First-principles data

GdPtAu3B (P6/mmm) | PBE+U | magnetization M 1.24 Bohr magnetons per atom
IrMoO4 (Cmmm), at 5 GPa | PBE (remark: not the ground state) | magnetization M 0.16 Bohr magnetons per atom